Calculated properties

formula  space group  method  remark  mixing energy relative to CmO and CdO in the Fm-3m structure [meV atom⁻¹]
Cm3CdO4  Pm-3m  WC  not the ground state; doubtful: it includes the strain energy of another functional's geometry  34.52